Calculated properties

AlLi3P2 (space group Ibam, No. 72)
functional: derived from G0W0 with the Wannier-Mott model (from r²SCAN)
calculated absolute difference between the optical band gap and 3.9 eV: 1.05 eV

VO5P (space group C2, No. 5)
functional: derived from G0W0 with the Bethe-Salpeter equation (from r²SCAN)
calculated absolute difference between the optical band gap and 3.9 eV: 1.26 eV

TiP2O6 (space group R-3, No. 148)
functional: derived from G0W0 with the Bethe-Salpeter equation (from r²SCAN)
calculated absolute difference between the optical band gap and 3.9 eV: 0.19 eV

BaN2H4 (space group I4_1/amd, No. 141)
functional: derived from G0W0 with the Bethe-Salpeter equation (from r²SCAN)
calculated absolute difference between the optical band gap and 3.9 eV: 0.00 eV